Computed values

hydroxylated α-cristobalite SiO2(101) (single silanols, 4.9 OH/nm²), band of the symmetric N-C stretch of CH2 bonded to C and N (mixed with the Si-N stretch of N bonded to two C and Si; C-C stretch of CH3 bonded to C; one mode per cell) at the reacting site after the step O-H* + SiMe3(NEt2) → O-SiMe2(NEt2)* + CH4, 1.6 nm² per periodic cell
functional: PBEsol
remark: such values missed their lab check in r2SCAN+rVV10; the product may have lower forms
band position (harmonic approximation): 873 cm⁻¹